First-principles data

Q: What does harmonic transition-state theory on r2SCAN+rVV10//rev-vdW-DF2 give for SiCl$_{3}$N(CH$_{3}$)$_{2}$* → N(CH$_{3}$)$_{2}$* + SiCl$_{3}$* over the Si-terminated (011) facet of RhSi (MnP-type structure, b < a < c) (remark: the same calculation in rev-vdW-DF2 missed its lab check on barriers; further bonds break past the saddle)?
A: The log10(k$_{1}$/s⁻¹), forward step, T = 200 °C is 6.9, the log10(k$_{1}$/s⁻¹), forward step, T = 300 °C is 7.8, the log10(k$_{1}$/s⁻¹), forward step, T = 400 °C is 8.5, the log10 of the reverse rate constant in s⁻¹ at 300 °C, per site at unit coverages is 0.0 and the log10 of the reaction probability per incident gas molecule at 300 °C is -1.0.

Q: What does r2SCAN-D4//ωB97X-D3(BJ) give for the formation of the Cu(NH$_{2}$)⁺/NH$_{2}$⁻ ion pair in electron collisions with free Cu(NH$_{2}$)$_{2}$ molecules (remark: not checked against measurements; the double hybrid and the other functionals disagree)?
A: The reaction threshold energy from thermochemistry at 0 K is 10.50 eV.

Q: What does ωB97X-D3(BJ) give for gaseous ScHEt2 (name: diethylhydridoscandium)?
A: The ZPE correction is 3.563 eV.

Q: What does scalar-relativistic r2SCAN give for a neutral Na atom interacting with a neutral S atom in vacuum (lowest-energy electronic state found)?
A: The highest occupied molecular orbital energy at a separation of 1.5 Å is -4.98 eV, the highest occupied molecular orbital energy at a separation of 1.6 Å is -5.18 eV, the highest occupied molecular orbital energy at a separation of 1.8 Å is -4.90 eV, the highest occupied molecular orbital energy at a separation of 2 Å is -4.72 eV and the highest occupied molecular orbital energy at a separation of 2.2 Å is -4.47 eV.

Task: estimate the rev-vdW-DF2 result for SiCl2 adsorbed on bare NiAl(110) (coverage 1.08 per nm², intact) (remark: the same calculation in r2SCAN+rVV10 missed its lab check).
Answer: adsorption energy, negative when adsorption is favourable -2.27 eV

Q: What does HSE06 on r2SCAN geometries give for an O atom (bonded to 1 In, 2 Ga and 1 Zn; 3.20 Å from the defect) at an O vacancy holding one H (charge -1; as H on metal; the missing O was bonded to 1 In, 1 Ga and 2 Zn; nearest metals Zn at 1.9 Å, Zn at 2.1 Å, In at 2.7 Å, Ga at 2.7 Å and Zn at 3.1 Å) in amorphous InGaZnO$_{4}$ (a-InGaZnO$_{4}$) (remark: such values missed their lab check; a learned potential made the glass; metals trap two of the electrons, and in HSE06 such forms are almost never as stable as charge +1)?
A: The NQCC C_Q for ¹⁷O is -3.22 MHz.

Q: What does transition-state theory on HSE06-D3(BJ)//r2SCAN+rVV10 give for MoF6 adsorbed on wurtzite-structure (B4) CoO(0001) with 5.7 bridging OH per nm², standing in for the native oxide of cobalt (1.40 nm² slab cell, gas phase at 10 Pa) (remark: not checked against measurements; includes a rearrangement of the surface)?
A: The common logarithm of the fraction of sites occupied by the intact molecule at equilibrium at 250 °C, disregarding reactions is 0.0.

Q: What does DD-RSH-CAM give for the point defect Pt$_\text{In}$ in AsIn?
A: The nearest-neighbour distance d$_{NN}$ of Pt (neighbour: As), charge +1 is 2.41 Å, the displacement of Pt from the lattice site in charge state +1 is 0.16 Å, the nearest-neighbour distance d$_{NN}$ of Pt (neighbour: As), charge 0 is 2.43 Å and the displacement of Pt from the lattice site in charge state 0 is 0.10 Å.

Task: estimate the HSE06//r2SCAN+rVV10 result for the reaction HF(g) → HF(surface, split or whole) on a-SiO$_{2}$ (free OH termination) + 5.5 HF(ads)/nm² in a rearranged geometry (lateral cell area of 1.45 nm²) (remark: not checked against measurements; a rebuilt layer, which a real surface needn't reach; its edge-sharing tetrahedra may be unusually reactive; one patch of a glass that a learned potential made).
Answer: integral reaction energy at this coverage, averaged from zero coverage -1.10 eV and mean energy of reaction for raising the coverage from 4.1 per nm² to this value -0.55 eV

Q: What does HSE06 on r2SCAN geometries give for Nb at an Si lattice site, negative Frank partial (vacancy type), in Si (Fd$\bar{3}$m) (Burgers vector 1/3⟨111⟩, line along ⟨110⟩, fault plane (111), core structure: 5/7 ring, with every atom fourfold, one defect per 15.4 Å of line) (remark: the same calculation in r2SCAN missed its lab check)?
A: The E$_{b}$ to the dislocation (E$_{b}$ > 0 attractive), E$_{F}$ − E$_{VBM}$ = 0.17 eV is 2.17 eV and the E$_{b}$ to the dislocation (E$_{b}$ > 0 attractive), E$_{F}$ − E$_{VBM}$ = 0.92 eV is 2.03 eV.

Q: What does transition-state theory on PBEsol with r2SCAN+rVV10's prefactor give for a single Cu adatom on monolayer 1T-PtSe2 (remark: the same calculation in r2SCAN+rVV10 missed its lab check on barriers)?
A: The hopping rate per path in the easiest direction at 25 °C is 3.8e+09 s⁻¹, the hopping rate per path in the easiest direction at 100 °C is 1.3e+10 s⁻¹ and the hopping rate per path in the easiest direction at 250 °C is 5.4e+10 s⁻¹.

Task: estimate the r2SCAN+rVV10 result for ZnEt2 adsorbed on hydroxylated hexagonal La2O3(0001), with 10.0 OH per nm² (molecularly adsorbed at 0.83 per nm²) (remark: one of several forms of this termination; the surface is metastable, as it has a lower form).
Answer: slab deformation energy 0.54 eV, adsorbate preparation energy 0.71 eV, E$_{int}$ between the deformed adsorbate and surface -2.53 eV and E$_{ads}$,nl (nonlocal dispersion part of the adsorption energy) -0.49 eV